Simulation summary

Q: What does PBEsol give for KLaTi2O6 (potassium lanthanum titanium oxide) in P4/mmm (remark: without LO-TO splitting)?
A: The top optical phonon is 736 cm-1.

Task: estimate the LDA result for TiOF2 in P4/mmm.
Answer: volume 13.6 Å³/atom

Q: What does GW (G₀W₀@PBEsol) give for Sc2Se2Te in R3m (biaxial ε_∥ = -1%, (0001) plane)?
A: The calculated band gap is 0.77 eV.

Task: estimate the PBE result for PdNi3 intermetallic in C2/m (uniaxial strain ε = +2.4% along [001]).
Answer: calculated band gap 0.00 eV

Q: What does PBEsol give for Mg3ZnS4 in Cm?
A: The energy of formation is -1.27 eV/atom.

Q: What does rev-vdW-DF2 give for Sc2Bi2S3 (scandium bismuth sulfide) in R-3m?
A: The calculated band gap is 0.00 eV.

Task: estimate the PBE result for Fe3C2 (iron carbide) in I4/mmm (biaxial ε_∥ = +1.5%, (001) plane).
Answer: lattice constant a 2.856 Å, lattice constant c 11.52 Å, density 6.771 g/cm³, mean distance to the nearest neighbour 1.878 Å, shortest distance from Fe to its first shell of neighbours 1.858 Å and longest distance from Fe to its first shell of neighbours 2.024 Å

Task: estimate the GLLB-SC result for SrCaO2 in P-6m2.
Answer: calculated band gap 6.54 eV

Task: estimate the PET-OMat-S (machine-learned potential) result for PdSiC in F-43m.
Answer: energy of formation 1.11 eV/atom

Q: What does PBEsol give for TaRuCo2 intermetallic in P4/mmm?
A: The bulk modulus is 283 GPa.

Task: estimate the MACE-MPA-0 (machine-learned potential) result for Co3Pd2Ni3 in Pm.
Answer: volume 12.2 Å³/atom

Task: estimate the AM05 result for Zn2SSe in R3m.
Answer: energy relative to the P-4m2 order 2.840 meV/atom